Simulation summary

compound & symmetry & system & theory & remark & result \\
\hline
CuAu-ordered GaAlAs2 & P-4m2 & Ru on Ga's site, an ordered alloy & r2SCAN with HSE06 band edges & such peaks were too low in GaN & PL peak position for radiative electron capture by the +1 charge state 0.81 eV \\
4H-SiC & P63mc & K on Si's site, on the 2a site with 4 C neighbours at a mean 1.88 Å & r2SCAN with HSE06 band edges & such peaks were too low in GaN & Eem (radiative h⁺ capture, initial charge -1) 1.60 eV \\